[r²SCAN+rVV10] Bi3Ba (Pm-3m, no. 221), (111) facet: specific surface energy = 0.52 J m⁻²
[r²SCAN] h-InTbO3, (21-30) facet: specific surface energy = 1.17 J m⁻²
[r²SCAN+rVV10] Bi2Rh3La2 (I213, no. 199), (332) facet: specific surface energy = 1.10 J m⁻²
[GGA-PBEsol] InPtLi2 (F-43m, no. 216), (110) facet: specific surface energy = 1.00 J m⁻²
[r²SCAN] BeSnAsP (Cc), (110) surface (remark: may be polar): specific surface energy = 1.03 J m⁻²
[r²SCAN] AgZn2AlTe4 (I-4), (110) surface (remark: may be polar): specific surface energy = 0.37 J m⁻²
[r²SCAN+rVV10] Bi5Sn2Na4 (P2/m, no. 10), (20-1) facet: specific surface energy = 0.44 J m⁻²
[r²SCAN] Hf2IrGe (P21/m), (012) surface: specific surface energy = 1.51 J m⁻²